First-principles data

Crystal & Space group & Case & Method & Remark & Axial hyperfine parameter b of ⁹¹Zr (defined by A∥ = a + 2b) [MHz] \\
\hline
ordered Hf$_{0.5}$Zr$_{0.5}$O$_2$ & Pc, monoclinic & Cr$_{\mathrm{Hf}}$, polar orthorhombic phase, Hf and Zr in alternate (001) planes, charge -1, spin 3/2, about C1 symmetry, nucleus: Zr with 7 O at 2.04 to 2.27 Å, 3.36 Å from the atom with the most spin & DFT-HSE06 & hardly checked against measurements for such a metal; the isotropic part lacks core polarization & -0.29 \\
monoclinic zirconium dioxide & - & Nb$_{\mathrm{Zr}}$-Cl$_{\mathrm{O}}$ associate, charge 0, spin 1, on the O site with 3 Zr at a mean 2.09 Å, about C1 symmetry, nucleus: Zr with 6 O at 2.04 to 2.26 Å and 1 Cl at 2.62 Å, 3.6 Å from the atom with the most spin & PBEsol on HSE06 geometries & hardly checked against measurements for such a metal; the isotropic part lacks core polarization & -0.50 \\